Computed values

According to MACE-MPA-0 (machine-learned potential), tetragonal BaMg$_2$PtAu (I4mm, no. 107) has a mean atomic volume of 24.6 Å³/atom.